Calculated properties

According to r2SCAN+rVV10//rev-vdW-DF2, the reaction Mo(PhEt)2* → Mo(cyclo[C(CHCH3)CHCHCHCHCH])(PhEt)* + H* on Mo(321) precovered with 0.6 PhEt per nm² (1.67 nm² cell, PhEt: ethylbenzene) (remark: the same calculation in rev-vdW-DF2 missed its lab check on clean surfaces' barriers; any barrier to entering the layer is left out) has an Ea,app (from the gas-phase reactant) of -5.60 eV.

At the r2SCAN+rVV10//rev-vdW-DF2 level, the reaction N2H4* → 2 NH2* on Ir(111) precovered with 1.9 hfac per nm² (1.61 nm² cell, hfac: hexafluoroacetylacetonate) (remark: the same calculation in rev-vdW-DF2 missed its lab check on clean surfaces' barriers; the barrier may be too low, as DFT didn't follow the whole path; any barrier to entering the layer is left out) shows an Ea,app (from the gas-phase reactant) of -2.09 eV.

At the rev-vdW-DF2 level, the reaction Al(N(CH3)2)3* → Al(N(CH3)2)2* + N(CH3)2* on Al/Ni-terminated NiAl(110) precovered with 3.0 (EtCp) per nm² (1.64 nm² surface supercell) (remark: this method missed its lab check on clean surfaces' barriers; the layer rearranges into a higher form than its reference, and a lower one may exist) shows an Ea,app (from the gas-phase reactant) of 1.20 eV.

According to rev-vdW-DF2, the surface step H₂* → 2 H* over the Si-terminated (112) facet of the tetragonal polymorph of MoSi₂ carrying 8.1 Cl per nm² (1.24 nm² surface supercell) (remark: this method missed its lab check on clean surfaces' barriers; the layer has a lower arrangement that the search missed; the surface itself rearranges; counts from the reactant's rearranged layer; may include a further rebuilding of the surface; DFT didn't follow the whole path) has an Ea,app (from the gas-phase reactant) of 0.79 eV.